Calculated properties

| Crystal | Symmetry | Theory | Calculated gap between the highest occupied and lowest unoccupied levels [eV] |
|---|---|---|---|
| diamond-cubic Ge | Fd-3m | revPBE | 0.000 |